Calculated properties

With r²SCAN, we obtain for La₆Ag₅Au [#65] a wavelength (dip in reflectance) of 600 nm and a reflectance (dip in reflectance) of 50 %.